DFT results

pristine (111) facet of Ir, ordered monolayer of the carboxylic acid C13H26O2 (R-COOH → RCOO* + ½ H2, R = dodecyl), areal density 5.24 nm⁻², 1-molecule supercell | BEEF-vdW on rev-vdW-DF2 geometries (remark: not checked against measurements; a thicker slab probably binds a little more strongly) | average reaction energy per adsorbate (uncoated surface and gas as reference, negative = favourable) -1.31 eV
bare β-Ga2O3(010), ordered monolayer of the amine C18H39N (R-NH2 → RNH2*, R = octadecyl), 1.46 molecules per nm², 1 per cell | optB88-vdW on rev-vdW-DF2 geometries (remark: not checked against measurements; the uncoated surface has a lower, rebuilt form) | average reaction energy per adsorbate (uncoated surface and gas as reference, negative = favourable) -4.00 eV
bare Rh(111), ordered monolayer of the alkyne C12H5F17 (R-C≡CH → RCC* + ½ H2, R = 1H,1H,2H,2H-perfluorodecyl), 2.68 molecules per nm², 1 per cell | r2SCAN+rVV10 on rev-vdW-DF2 geometries (remark: not checked against measurements) | average reaction energy per adsorbate (uncoated surface and gas as reference, negative = favourable) -3.14 eV | work function of the unfunctionalized surface 5.24 eV
pristine (110) facet of Cu, ordered monolayer of the phosphonic acid C4H11O3P (R-PO(OH)2 → RPO3H* + ½ H2, R = butyl), areal density 4.46 nm⁻², 2-molecule supercell | BEEF-vdW on rev-vdW-DF2 geometries (remark: not checked against measurements; a thicker slab binds a little more weakly) | average reaction energy per adsorbate (uncoated surface and gas as reference, negative = favourable) -1.66 eV
pristine (111) facet of Al, ordered monolayer of the carboxylic acid C12H24O2 (R-COOH → RCOO* + ½ H2, R = undecyl), areal density 4.15 nm⁻², 2-molecule supercell | BEEF-vdW on rev-vdW-DF2 geometries (remark: not checked against measurements; a thicker slab binds a little more weakly) | average reaction energy per adsorbate (uncoated surface and gas as reference, negative = favourable) -2.34 eV
H-terminated Ge(111) (one H per surface Ge atom), ordered monolayer of the alkene C14H28 (Ge-H* + R-CH=CH2 → Ge-CH2CH2R*, R = dodecyl), areal density 4.81 nm⁻², 2-molecule supercell | r2SCAN+rVV10 on rev-vdW-DF2 geometries (remark: not checked against measurements) | average reaction energy per adsorbate (uncoated surface and gas as reference, negative = favourable) -2.44 eV
clean NiAl(110) surface, ordered monolayer of the thiol C8H18S (R-SH → RS* + ½ H2, R = octyl), areal density 4.33 nm⁻², 1-molecule supercell | rev-vdW-DF2 (remark: not checked against measurements) | average reaction energy per adsorbate (uncoated surface and gas as reference, negative = favourable) -1.75 eV | monolayer formation energy per unit area from the uncoated surface and the gas (negative if favourable) -7.6 eV/nm² | work function of the unfunctionalized surface 4.97 eV
pristine (111) facet of Ni, ordered monolayer of the thiol C11H24S (R-SH → RS* + ½ H2, R = undecyl), areal density 3.85 nm⁻², 1-molecule supercell | BEEF-vdW on rev-vdW-DF2 geometries (remark: not checked against measurements) | average reaction energy per adsorbate (uncoated surface and gas as reference, negative = favourable) -1.90 eV | work function of the unfunctionalized surface 5.28 eV
pristine (111) facet of Au, ordered monolayer of the sulfonic acid C12H26O3S (R-SO3H → RSO3* + ½ H2, R = dodecyl), areal density 4.58 nm⁻², 1-molecule supercell | rev-vdW-DF2 (remark: not checked against measurements; without the herringbone reconstruction) | average reaction energy per adsorbate (uncoated surface and gas as reference, negative = favourable) -1.07 eV | monolayer formation energy per unit area from the uncoated surface and the gas (negative if favourable) -4.9 eV/nm² | work function of the unfunctionalized surface 5.44 eV
clean RuAl(110) surface, ordered monolayer of the alkyne C14H26 (R-C≡CH → RCC* + ½ H2, R = dodecyl), areal density 5.32 nm⁻², 2-molecule supercell | rev-vdW-DF2 (remark: not checked against measurements; r2SCAN+rVV10's magnetism here may be an artefact) | average reaction energy per adsorbate (uncoated surface and gas as reference, negative = favourable) -2.93 eV | monolayer formation energy per unit area from the uncoated surface and the gas (negative if favourable) -15.6 eV/nm² | work function of the unfunctionalized surface 4.94 eV
hydroxylated m-HfO2(001), 7.6 bridging OH groups per nm², ordered monolayer of the aminosilane C10H17NSi (O-H* + R-SiMe2(NMe2) → O-SiMe2R* + HNMe2, R = phenyl), areal density 2.53 nm⁻², 2-molecule supercell | BEEF-vdW on rev-vdW-DF2 geometries (remark: not checked against measurements) | average reaction energy per adsorbate (uncoated surface and gas as reference, negative = favourable) -0.59 eV
4H-SiC(0001), with one OH on each top Si atom, ordered monolayer of the silanetriol C4H12O3Si (O-H* + R-Si(OH)3 → O-Si(OH)2R* + H2O, R = butyl), 3.49 molecules per nm², 2 per cell | rev-vdW-DF2 (remark: not checked against measurements; on the hexagonally stacked one of this polytype's two terraces; the silanes aren't cross-linked) | average reaction energy per adsorbate (uncoated surface and gas as reference, negative = favourable) -0.69 eV | monolayer formation energy per unit area from the uncoated surface and the gas (negative if favourable) -2.4 eV/nm²
bare tetragonal SrTiO3(001), TiO2-ended, ordered monolayer of the sulfonic acid C18H38O3S (R-SO3H → RSO3* + H*, R = octadecyl, H* on a surface anion), areal density 3.3 nm⁻², 1-molecule supercell | rev-vdW-DF2 (remark: not checked against measurements) | average reaction energy per adsorbate (uncoated surface and gas as reference, negative = favourable) -4.17 eV | monolayer formation energy per unit area from the uncoated surface and the gas (negative if favourable) -13.8 eV/nm²
bare wurtzite ZnO(10-10), ordered monolayer of the alcohol C4H10O (R-OH → RO* + H*, R = butyl, H* on a surface anion), 3.98 molecules per nm², 2 per cell | BEEF-vdW on rev-vdW-DF2 geometries (remark: not checked against measurements; protons moved, so the layer isn't quite the equation's product) | average reaction energy per adsorbate (uncoated surface and gas as reference, negative = favourable) -1.32 eV
bare TiN(100), ordered monolayer of the phosphonic acid C11H26NO3P (R-PO(OH)2 → RPO3H* + ½ H2, R = 11-aminoundecyl), 3.2 molecules per nm², 2 per cell | rev-vdW-DF2 (remark: not checked against measurements) | average reaction energy per adsorbate (uncoated surface and gas as reference, negative = favourable) -3.91 eV | monolayer formation energy per unit area from the uncoated surface and the gas (negative if favourable) -12.5 eV/nm² | work function of the unfunctionalized surface 3.18 eV
bare ZrN(100), ordered monolayer of the phosphonic acid C12H27O3P (R-PO(OH)2 → RPO3H* + ½ H2, R = dodecyl), 4.77 molecules per nm², 1 per cell | BEEF-vdW on rev-vdW-DF2 geometries (remark: not checked against measurements) | average reaction energy per adsorbate (uncoated surface and gas as reference, negative = favourable) -4.31 eV | work function of the unfunctionalized surface 2.72 eV